Computed values

hexagonal Sr$_{3}$PO$_{4}$N (P6$_{3}$mc)
functional: r2SCAN
calculated density: 4.64 g/cm³
decomposition energy (negative if stable): 134 meV atom⁻¹
atomisation energy per atom: 5.35 eV/atom